First-principles data

Q: What does DFT-PBE give for the (001) face of orthorhombic Ta3V2C5 (Immm, orthorhombic) (7.7 Å film)?
A: The workfunction is 4.24 eV.

Task: estimate the DFT (LDA) result for the (010) face of orthorhombic ordered NbAs0.5P0.5 (Imm2, orthorhombic) (5.1 Å film).
Answer: workfunction 4.66 eV

Task: estimate the DFT-PBE result for the (010) face of orthorhombic ordered Zr0.5Ti0.5Si (Pmc21, orthorhombic) (5.2 Å film).
Answer: workfunction 3.92 eV

Task: estimate the DFT-PBEsol result for the (11-20) face of rhombohedral Ti4C3N (R-3m, rhombohedral) (6.0 Å film).
Answer: workfunction 3.58 eV

Task: estimate the PW91 result for the (110) surface of HfZrZn2 (P4mm) (8.7 Å film).
Answer: workfunction 3.86 eV

Task: estimate the PBE+D3(BJ) result for a 2D form of tetragonal CuSnO2 (P4mm, tetragonal) (3 layers) (remark: doubtful: the k-mesh, or the interpolation on it, may be too coarse).
Answer: workfunction 4.95 eV

Task: estimate the r2SCAN+D4 result for the (311) face of cubic ThB6 (Pm-3m, cubic) (4.9 Å film).
Answer: workfunction 4.26 eV
In the lab, ThB6 (Pm-3m) shows a work function of 2.92 eV (thermionic emission).

Q: What does DFT-PBE give for the (110) face of D03 Fe3Al (8.1 Å film)?
A: The workfunction is 4.70 eV.